According to HSE06, Fe substituting for Y in cubic yttrium oxide (charge state 0, total spin 5/2, Y site with CN = 6 (avg. Y–O 2.28 Å), point group ≈ S₆) has a net unpaired spin on all iron atoms combined of 4.33 electrons, a net unpaired spin on all oxygen atoms combined of 0.65 electrons and a net unpaired spin on all yttrium atoms combined of 0.02 electrons.

At the PBEsol on HSE06 geometries level, Fe substituting for Ga paired with the Li interstitial in monoclinic gallium oxide (charge state +1, total spin 5/2, Ga site with CN = 6 (avg. Ga–O 2.00 Å), point group ≈ C1) shows a net unpaired spin on all iron atoms combined of 4.06 electrons, a net unpaired spin on all gallium atoms combined of 0.06 electrons, a net unpaired spin on all lithium atoms combined of 0.01 electrons and a net unpaired spin on all oxygen atoms combined of 0.87 electrons.